Computed values

portlandite (CaH2O2), -0.75% isotropic strain within the (0001) plane
functional: PBE0
theoretical electronic band gap: 6.82 eV

strontium hafnate [R3m]
functional: DFT (PBE)
theoretical electronic band gap: 3.85 eV
experiment: SrHfO3 (cubic perovskite, Pm-3m): band gap = 6.1 eV